HfScNaO₄ (space group #26) was studied in the RPA on the volume (on PBEsol's orbitals), where its equilibrium volume V0 within the random phase approximation (RPA) equals 12.09 Å^3/atom.
Within r2SCAN+U, Sn₂CoO₅ (space group #63) is found to have a bulk elastic modulus of 162 GPa.
Fe₃Ge (space group #221) was studied in r2SCAN+DMFT at 600 K with a fixed double counting, paramagnetic, where its DMFT bandgap Eg in the PM phase equals 0.0 eV, its highest DMFT-calculated instantaneous local moment along the quantization axis equals 2.27 Bohr magnetons and its maximum persistent local moment μ_loc (one Cartesian component, paramagnetic DMFT) equals 1.67 Bohr magnetons.
Within DFT-HSE06, silicon monoselenide (space group #36) is found to have a calculated min. direct gap of 1.14 eV and a calculated Eg (with SOC) of 1.01 eV.
Within DFT-r2SCAN, GaFeRh₂ (space group #139) is found to have an enthalpy of formation of -0.55 eV atom⁻¹.
CaLaCrTiO6 (space group Pc) was studied in DFT-HSE06, where its calculated Eg equals 3.83 eV.
cubic perovskite rubidium lead trichloride was studied in AFQMC on cohesion (against r2SCAN), where its ΔE_coh (AFQMC − DFT) equals 0.13 eV atom⁻¹.
the Hf₇N₈(112̄) surface (space group #2) was studied in DFT-r2SCAN, where its surface energy per unit area equals 1.59 J/m2.
chalcopyrite cadmium silicon diphosphide was studied in DFT-r2SCAN, where its bulk elastic modulus equals 83 GPa. Experiment gives CdSiP2 (I-42d) a bulk modulus of 97 GPa (chalcopyrite).
Within r2SCAN+U, Sn₂FeCuSr₂O₆ (space group #30) is found to have an enthalpy of formation of -1.99 eV atom⁻¹.
AlSr₂O₃F (space group #129) was studied in AFQMC on the volume (with the RPA's size correction), where its B0 (AFQMC) equals 114 GPa, its equilibrium volume V0 from auxiliary-field QMC equals 13.13 Å^3/atom and its AFQMC volume correction equals 0.3 %.
the protactinium(V) chloride(001) surface (space group #15) was studied in r2SCAN+rVV10, where its surface energy per unit area equals 0.17 J/m2.
Al2AsP (space group I-42d) was studied in r2SCAN+rVV10, where its magnetic moment per atom equals 0.00 μB per atom.
Within diffusion Monte Carlo on cohesion (with LDA's fixed nodes), CsNaB₁₀O₁₈H₄ (space group #7) is found to have a cohesive energy E_coh from diffusion quantum Monte Carlo of 5.97 eV atom⁻¹.
Within G0W0 from r2SCAN, Sr3N2 (space group Ia-3) is found to have a G0W0-corrected r2SCAN minimum direct band gap of 1.23 eV and a difference between the direct and fundamental band gaps (G0W0 from r2SCAN) of 0.00 eV.
Within DFT-r2SCAN, InGd₃O₆ (space group #148) is found to have a magnetic moment per atom of 0.00 μB per atom.
B3 beryllium selenide was studied in DFT-HSE06, where its calculated Eg equals 3.47 eV. As measured, it has a band gap of 4.3 eV (adamantine, 300 K).
Ba₄SbAsO (space group #107) was studied in r2SCAN+rVV10, where its calculated Eg equals 0.92 eV.
CdBeSi₂As₄ (space group #82) was studied in DFT-r2SCAN, where its volume equals 21.4 Å^3/atom.
the AlSrIO₆(112̄4) surface (space group #163) was studied in DFT-r2SCAN, where its surface energy per unit area equals 1.14 J/m2.
Rb3OCl (space group Pnma) was studied in DFT-r2SCAN, where its enthalpy of formation equals -1.54 eV atom⁻¹.
Within r2SCAN+U, VCs₂P₄O₁₃ (space group #107) is found to have a volume of 17.5 Å^3/atom.
Zn₂SeS (space group #160) was studied in DFT-r2SCAN, where its magnetic moment per atom equals 0.00 μB per atom.
A (0001)-oriented surface of berndtite (stannic sulfide) (space group #164) was studied in r2SCAN+rVV10, where its ionisation energy equals 7.08 eV. Experiment gives SnS2 (P-3m1) an ionisation energy of 6.44 eV (single crystal, 300 K, slight surface contamination, possible band bending, XPS).
Ba₂CaP₂O₈ (space group #12) was studied in derived from AFQMC on cohesion (with the RPA's size correction), where its cohesive energy gain due to electron correlation equals 1.94 eV atom⁻¹.
Within DFT-r2SCAN, AlFe₁₄Ge (space group #221) is found to have a largest atomic magnetic moment of 2.76 Bohr magnetons, a magnetisation μ0M of 2.20 T, a magnitude of the spin polarization at the Fermi level of 14 % and a magnetic energy difference ΔE = E_other − EFM (lowest-energy other order) of 157 meV per magnetic atom.
the Ti₂Ge(202̄1) surface (space group #189) was studied in DFT-r2SCAN, where its surface energy per unit area equals 2.08 J/m2.
Al4SiC4 (space group Pnma) was studied in r2SCAN+rVV10, where its shear modulus equals 135 GPa and its E equals 324 GPa.
Within DFT-r2SCAN, Ti5Mn7 (space group P-3m1) is found to have a magnetic moment per atom of 0.63 μB per atom.
Pd₅Mn (space group #189) (double counting: fixed, kelvin: 600) was studied in r2SCAN+DMFT at 600 K with a fixed double counting, where its spectral weight on magnetic ions normalised to the total at the poorer edge of the DMFT energy gap, assigned 0 if there is no gap or a broad band sets it equals 0.00 %.
AlPtTi (space group #194) was studied in r2SCAN+DMFT at 600 K with a fixed double counting, where its spectral weight on magnetic ions normalised to the total at the poorer edge of the DMFT energy gap, assigned 0 if there is no gap or a broad band sets it equals 0.00 %.
NiSbAs (space group #198) was studied in DFT-r2SCAN, where its magnetic moment per atom equals 0.00 μB per atom.